Cr6CoRu (Pm-3) by r2SCAN -> cell volume per atom 11.5 Å³ per atom
InAl2P2Sb (P3m1) by PBEsol -> cell volume per atom 24.5 Å³ per atom